Within DFT (r2SCAN), Ta7Si in P4/mmm is found to have a heat of formation of -0.22 eV per atom.
Within r2SCAN+U, Be4Co3Al5O16 in Pm is found to have an incompressibility of 239 GPa.